Compound	Space group	Method	Result
LaYGa3	Cmcm	DFT (r2SCAN)	field gradient Vzz (La) -3.38 ×10²¹ V/m²; field gradient's asymmetry (La) 0.87; quadrupole coupling size (La) 16.8 MHz; highest NQR line (La) 3.31 MHz; field gradient Vzz (Y) -2.23 ×10²¹ V/m²; field gradient's asymmetry (Y) 0.95
CuIn5Te8	P-42m	r²SCAN+rVV10	field gradient Vzz (Cu) -0.85 ×10²¹ V/m²; field gradient's asymmetry (Cu) 0.00; quadrupole coupling size (Cu) 4.51 MHz; highest NQR line (Cu) 2.26 MHz
AcSI	R-3m	r²SCAN+rVV10	field gradient Vzz (I) -2.20 ×10²¹ V/m²; field gradient's asymmetry (I) 0.00; quadrupole coupling size (I) 36.6 MHz; highest NQR line (I) 11.0 MHz
Ta4GeC2P	P-6m2	DFT (r2SCAN)	field gradient Vzz (P) -0.41 ×10²¹ V/m²; field gradient's asymmetry (P) 0.00
La5In	Cmmm	DFT (r2SCAN)	field gradient Vzz (In) -4.52 ×10²¹ V/m²; field gradient's asymmetry (In) 0.70; quadrupole coupling size (In) 84.5 MHz; highest NQR line (In) 13.5 MHz
Mg3ZrAg4	P4/mmm	DFT (r2SCAN)	field gradient Vzz (Zr) 2.21 ×10²¹ V/m²; field gradient's asymmetry (Zr) 0.00; quadrupole coupling size (Zr) 9.40 MHz; highest NQR line (Zr) 2.82 MHz
C20H15AuN2Sn	C2/c	r²SCAN+rVV10	field gradient Vzz (N) -5.58 ×10²¹ V/m²; field gradient's asymmetry (N) 0.04; quadrupole coupling size (N) 2.76 MHz; highest NQR line (N) 2.10 MHz; field gradient Vzz (Sn) 52.0 ×10²¹ V/m²; field gradient's asymmetry (Sn) 0.00
MgSnGeO5	C2/c	DFT (r2SCAN)	field gradient Vzz (Mg) 3.42 ×10²¹ V/m²; field gradient's asymmetry (Mg) 0.40; quadrupole coupling size (Mg) 16.5 MHz; highest NQR line (Mg) 4.80 MHz; field gradient Vzz (Sn) -8.92 ×10²¹ V/m²; field gradient's asymmetry (Sn) 0.84